Calculated properties

Ti3Pt (Pm-3n), In substituting for Ti, 1 in 24; PET-OMAD-S (machine-learned potential); ΔE_sub 0.67 eV
Cd₆S₂Se₃Te (Cm), P_Se (site 2 of 3), 1 out of 9; DFT-PBEsol (remark: doubtful: it includes the strain energy of another functional's geometry); ΔE_sub 1.88 eV